Calculations on the W-Mn-Co compound W₂Mn₃Co [R-3m, No. 166] with r²SCAN yield an avg. spin mag. moment per Mn (own + induced) of 2.24 μB and an avg. spin mag. moment per Co (own + induced) of 0.52 μB. With r²SCAN, we obtain for ordered Ba₀.₅Sr₀.₅MoO₃ [I4/mmm, No. 139] an avg. spin mag. moment per Mo (own + induced) of 1.47 μB. Calculations on the Ag-Au-Zn compound AgAu₆Zn₂ [P-62m, No. 189] with r²SCAN yield an unscreened Drude plasma energy of 6.92 eV, a minimum principal-axis bare plasma energy ħω_p,min of 6.79 eV, a Q_LSP (−ε′/ε″) at 633 nm of 1.5, a solar-weighted absorptance of an optically thick sample of 21 %, a T_lum (film thickness 10 nm) of 38 % and a hyperbolic spectral bandwidth Δ(ħω) of 0.00 eV. With r²SCAN, we obtain for the Ir-Pt compound IrPt₄ [R-3m, No. 166] a reflectance at 450 nm of 74 %, a reflectance at 550 nm of 77 %, a reflectance at 633 nm of 79 % and a reflectance at 650 nm of 79 %. Calculations on the rubidium cerium plutonium sulfide Rb₄CePu₃S₈ [R-3m, No. 166] with r2SCAN+rVV10 shifted to the HSE06 gap yield a calculated absorption onset energy minus bandgap of 0.00 eV, an optical absorption edge at 10 μm⁻¹ (direct transitions only) of 3.10 eV, a direct absorption coefficient at 589 nm of 0.00 per μm and an ideal solar cell efficiency for a 0.5 μm thick absorber with direct absorption only of 11.8 %. With r²SCAN, we obtain for ordered VW₀.₇₅Mo₀.₂₅ [Pmmm, No. 47] an elastic constant C44 of 102 GPa, an elastic constant C55 of 44.9 GPa and an elastic constant C66 of 43.7 GPa. Calculations on the cesium rubidium sodium bromide Cs₃Rb₂NaBr₆ [C2/m, No. 12] with r2SCAN+rVV10 yield an electron effective mass m_n* (density of states) of 0.38 m_0, an effective density of states in the conduction band at 300 K of 5.9e+18 per cm³, an energy difference between the first and second conduction bands of 1.41 eV, a m_h* of 4.2 m_0, a hole DOS mass m_dh of 5.8 m_0 and an effective density of states at the valence band edge at 300 K of 3.5e+20 per cm³. Calculations on Mg₂BN₂Br [C2/c, No. 15] with r2SCAN + SOC yield a r²SCAN bandgap including SOC of 3.97 eV. With r2SCAN shifted to the HSE06 gap, we obtain for monoclinic BaBiO₃ [C2/m, No. 12] a n at 589 nm along the indicatrix axis 10° from the crystallographic c axis of 1.80, an index of refraction along b at a wavelength of 589 nm of 1.98 and a 589 nm refractive index along an indicatrix axis inclined at 25° to a of 1.87. Calculations on CoFeSb₄O₁₂ [Cmmm, No. 65] with r2SCAN+U yield an effective mass of electrons along the crystallographic c axis of 0.26 m_0, a m_e* along a of 0.30 m_0 and an effective mass of electrons along the crystallographic b axis of 0.31 m_0. Calculations on La₂(HPO₃)₃ [Pnma, No. 62] with r²SCAN yield a mean Bader basin volume V_Bader of La of 17.9 Å3, a mean Bader basin volume V_Bader of H of 9.3 Å3, a mean Bader basin volume V_Bader of P of 3.7 Å3 and a mean Bader basin volume V_Bader of O of 15.4 Å3. With r2SCAN+rVV10 shifted to the HSE06 gap, we obtain for the cesium lithium silver selenide Cs₂LiAgSe₂ [Ibam, No. 72] a n(0) of 2.23, a clamped-ion dielectric permittivity ε(∞) of 4.96, a n(589 nm) of 2.38, a static electronic birefringence of 0.051, a birefringence at 589 nm of 0.079 and an optical absorption edge at 1 μm⁻¹ (direct transitions only) of 2.64 eV.